V₃Cu₄ (space group P6/mmm, no. 191)
functional: DFT (LDA)
formation energy per atom: 0.23 eV per atom